Simulation summary

In the lab, UPdSn (GaGeLi type, P63mc) shows a band gap of 0 eV (a metal, no gap). hybrid DFT (HSE06) predicts that UPdSn [P6/mmm] has a calculated bandgap of 0.00 eV.
GW (G0W0 from r²SCAN) gives Pb2ZrSnO6 [Pmm2] (+2% biaxial strain in the (001) plane) a calculated bandgap of 3.41 eV.
r²SCAN+SOC predicts that Ti6Sc2N [P-3m1] has a formation enthalpy of -0.42 eV/atom.
r²SCAN+D3(BJ) predicts that TiSHCl [R3m] has an electron effective mass of 1.66 m_0.